| compound | system | method | remark | result |
|---|---|---|---|---|
| bare monoclinic ZrO2(-111) | surface O atom (bonded to 3 Zr, and to Hf of the adsorbate; 0.5 Å below the adsorbate-free surface's top heavy atom) beside the adsorbed product of the step Hf(NEtMe)4 → Hf(NEtMe)3* + NEtMe*, coverage 0.75 per nm² | r2SCAN ΔSCF on r2SCAN+rVV10 geometries | its lab check passed, but had no case like this; the product may have lower forms | core-level O 1s binding energy (from the vacuum level of the adsorbate-free surface, calibrated to one measured line) 535.00 eV; core-level O 1s binding-energy shift (relative to the substrate's own line) -0.15 eV; initial-state part of the O 1s shift (relative to the substrate's own line) -0.06 eV; final-state (screening) part of the O 1s shift (relative to the substrate's own line) -0.09 eV |
| NiSi(010) (clean surface, Pnma indexing, b = shortest axis) | O atom (in C3H5O; bonded to C, and to Si of the surface; accepting an H bond from O) of reacted EtCOOH (split into C3H5O (on Ni and Si) and OH (on Si)), areal coverage of 0.89 per square nanometer | RPBE ΔSCF on r2SCAN+rVV10 geometries | its lab check passed, but had no case like this; the thin slab distorts; the surface is metastable, as it has a lower form; other products may be lower | core-level O 1s binding energy (from the Fermi level, calibrated to one measured line) 531.38 eV |